Calculated properties

Compound	Symmetry	Method	Heat of formation [eV/atom]
tetragonal Au-Pd-Zn compound Au2PdZn	P4/mmm	DFT-r2SCAN	-0.21
trigonal Ba3OSe2	P-3m1	OFR2	-2.26